Computed values

Within LAK on r2SCAN geometries, an O atom (bonded to 3 In at 2.01 to 2.13 Å) in low-density amorphous InGaZnO4 (4.75 g/cm³) (defect-free, quenched sample 6) (remark: such values missed their lab check; a learned potential made the glass) is found to have a nuclear quadrupole coupling constant C_Q of ¹⁷O of 4.02 MHz.